Computed values

Crystal & Space group & Theory & Remark & Result \\
\hline
Ag₃Mn(PO₄)₂ & P1̄ & DFT-HSE06 & - & sizes of the largest moments within atomic spheres (Mn) 3.34 μB \\
Sc2Au2GeSi & Pm & DFT-r2SCAN & - & energy above hull 38 meV/atom; cohesive energy 4.67 eV/atom; density 8.17 g/cm³; formation energy with spin-orbit coupling -0.793 eV/atom \\
Sr-Ag-Au-Zn compound SrAgAuZn₂ & Imm2 & DFT-r2SCAN & metallic, and in good metals electrons carry most of the heat & bulk over shear modulus 4.02; longitudinal sound speed 3.25 km/s; transverse sound speed 1.40 km/s; mean sound speed 1.58 km/s; Debye temperature 170 K; minimum lattice thermal conductivity 0.44 W/(m K) \\
SrCa(CO3)2 & C2/c & r²SCAN shifted to the HSE06 gap & - & refractive index at 589 nm (at 29° from c) 1.53; refractive index at 589 nm (along b) 1.70; refractive index at 589 nm (at 49° from a) 1.70 \\
Sc-Zn-Al compound ScZn₂Al & P4/mmm & DFT-r2SCAN & - & interband ε2 (3 eV) 13; interband ε2 (5 eV) 11 \\
RbW₂MoO₈ (rubidium tungsten molybdenum oxide) & P3̄m1 & r²SCAN+U & - & hole mass (in the ab plane) 2.0 m_e \\
Ca-Pd-Al compound Ca₃Pd₅Al₂ & P4/mbm & DFT-r2SCAN & - & unscreened plasma energy of free electrons 5.24 eV; least unscreened plasma energy over polarisations 4.34 eV; lowest plasmon 8.94 eV; plasmonic quality −ε1/ε2 at 633 nm 1.4; sunlight absorbed by an opaque piece 27 %; daylight through a 10 nm film 48 % \\
C14H14F6N2O6S2 & P-1 & r²SCAN+rVV10 & - & electrons per atom (filled shells, N 2p) 3.5; band centre from the valence band top (filled shells, N 2p) -6.24 eV; electrons per atom (filled shells, S 3p) 1.4; band centre from the valence band top (filled shells, S 3p) -5.71 eV; electrons per atom (filled shells, F 2p) 5.1; band centre from the valence band top (filled shells, F 2p) -5.57 eV \\